Simulation summary

Formula & Space group & Method & Result \\
\hline
Cu2Ni3Zn2 & C2/m & DFT (r2SCAN) & formation energy per atom -0.09 eV/atom \\
BrClRh2Te2 & Cm & r²SCAN+rVV10 & formation energy per atom -0.62 eV/atom \\
IrNi2 & P-3m1 & DFT (r2SCAN) & shortest Ni–Ni distance 2.47 Å; minimum nickel–iridium bond distance d_min 2.59 Å \\
CoMgY4 & F-43m & DFT (r2SCAN) & avg. Bader charge (Y) 0.96 e; avg. Bader charge (Co) -2.57 e \\
AcCuN4Th2 & Cmcm & DFT (r2SCAN) & Cu 3d orbital occupancy per atom 9.5; VBM-referenced center of mass of the occupied Cu 3d partial DOS -2.11 eV; Ac 6d orbital occupancy per atom 1.4; VBM-referenced center of mass of the occupied Ac 6d partial DOS -2.23 eV; Ac 5f orbital occupancy per atom 0.4; VBM-referenced center of mass of the occupied Ac 5f partial DOS -1.99 eV \\
C10H17O2PS & C2 & r²SCAN+rVV10 & minimum hydrogen–oxygen bond distance d_min 0.98 Å; minimum carbon–hydrogen bond distance d_min 1.09 Å; minimum carbon–oxygen bond distance d_min 1.42 Å; shortest C–C distance 1.51 Å; minimum carbon–phosphorus bond distance d_min 1.81 Å; minimum phosphorus–sulfur bond distance d_min 1.95 Å \\
Ba2In4Pd3Pt & P-4m2 & DFT (r2SCAN) & width of the photon-energy range with hyperbolic dispersion 0.00 eV; average interband dielectric loss factor ε″ over the 800–2500 nm band 36 \\
AuBr6PbTl2 & P-1 & r²SCAN+rVV10 shifted to the HSE06 gap & refractive index at 589 nm in a direction 34° from the b axis 1.20; principal refractive index at 589 nm (axis inclined 65° to c) 2.25; principal refractive index at 589 nm (axis inclined 27° to c) 2.49 \\
F2O4RbSSb & Pna21 & DFT (r2SCAN) & B0 28 GPa \\
Fe2Co3 & R-3m & DFT (r2SCAN) & C_abs/V of a small sphere in water (400–700 nm) 14 μm²/μm³; C_abs/V of a small sphere in water (700–1350 nm) 5.9 μm²/μm³ \\
As2La6SbSe3 & C2/m & r²SCAN+rVV10 & La 5d orbital occupancy per atom 2.0; La 4f orbital occupancy per atom 0.2; occupied La 4f band centre relative to EF -2.27 eV; Sb 5s orbital occupancy per atom 1.4; occupied Sb 5s band centre relative to EF -9.25 eV; Sb 5p orbital occupancy per atom 3.6 \\
La2W2Si2C & C2/m & DFT (r2SCAN) & shear modulus 68.0 GPa; E 172 GPa; Poisson's ratio ν 0.27; density 8.69 g/cm3; modulus of hydrostatic compression 119 GPa; universal elastic anisotropy (AU) 0.71 \\
Cr2MnO24P6Ti3 & P1 & hybrid DFT (HSE06) & maximum magnitude of the atomic-sphere moment μ(Mn) 4.14 μB; maximum magnitude of the atomic-sphere moment μ(Cr) 3.28 μB \\
BaF6LiTi & C2/c & r²SCAN+U & minimum titanium–fluorine bond distance d_min 1.97 Å; minimum lithium–fluorine bond distance d_min 2.00 Å; minimum barium–fluorine bond distance d_min 2.60 Å \\
La9Sn3C2 & P-3m1 & DFT (r2SCAN) & B0 48 GPa \\
P7Ru12Sr2 & P-6 & DFT (r2SCAN) & reflectivity at 450 nm 50 %; reflectivity at 550 nm 52 %; reflectivity at 633 nm 55 %; reflectivity at 650 nm 55 % \\
GeSe4Tl2Zn & I-42m & r²SCAN+rVV10 & effective mass of holes in the a–b plane 0.42 m0; hole effective mass along c 5.3 m0 \\
AgAl4Ca2Ga3 & P-4m2 & DFT (r2SCAN) & real part of the relative permittivity at 633 nm 8.3; imaginary part of the relative permittivity at 633 nm 23 \\
InNbO6Sr2 & Fm-3m & r²SCAN+SOC & r²SCAN bandgap including SOC 4.15 eV \\
BrHfI5Rb2 & I4mm & r²SCAN+rVV10 & effective mass of holes in the a–b plane 1.3 m0; hole effective mass along c 0.70 m0 \\
Na3PdCr2Se6 & C2/m & r²SCAN shifted to the HSE06 gap & calculated onset energy in excess of the band gap Eg 0.15 eV; direct-transition absorption onset at α = 10 × 10⁴ cm⁻¹ 1.03 eV; coefficient of direct absorption for 589 nm light 23 per μm; ideal solar cell efficiency η (thickness L = 0.5 μm, direct absorption) 18.2 % \\
BrGaTe & Cmc21 & r²SCAN+rVV10 & conduction-band effective mass along a 0.23 m0; me* along c 0.56 m0; me* along b 2.6 m0 \\
MnRh2Zn & Fm-3m & DFT (r2SCAN) & volume per atom 13.5 Å³ per atom \\
KAg2InCl6 & R3 & r²SCAN+rVV10 shifted to the HSE06 gap & direct-transition absorption onset at α = 1 × 10⁴ cm⁻¹ 3.93 eV; calculated onset energy in excess of the band gap Eg 0.71 eV; direct-transition absorption onset at α = 10 × 10⁴ cm⁻¹ 4.79 eV; coefficient of direct absorption for 589 nm light 0.00 per μm; ideal solar cell efficiency η (thickness L = 0.5 μm, direct absorption) 0.6 % \\